DFT results

| compound | symmetry | system | functional | remark | result |
|---|---|---|---|---|---|
| (100)-oriented TiSiO4 surface | Cmmm | 9.4 Å film | BLYP | doubtful: it includes the strain energy of another functional's geometry | specific surface energy 0.6 J m⁻² |
| W2MoN3 | P3m1 | - | PET-OMat-S (machine-learned potential) | - | C44 48.66 GPa |
| Ti4C3N | Pm-3m | neutral C interstitial, 32-atom cell, from the pure elements | PBE | doubtful: it includes the strain energy of another functional's geometry | defect formation energy 4.1 eV |
| TiVMo6N8 | P-3m1 | - | MACE-MPA-0 (machine-learned potential) | - | GH 172.7 GPa; Hill Young's modulus EH 449.8 GPa; highest phonon frequency at q = 0 for the cell used in the calculation 608.1 1/cm |